First-principles data

With DFT-LDA, we obtain for monoclinic Ba₂Pd₂LiAgZn₂ [Pm, #6] (remark: doubtful: it includes the strain energy of another functional's geometry) a ΔE_mix vs. R3m BaPdAgZn and R3m BaPdLiZn of -6.996 meV/atom.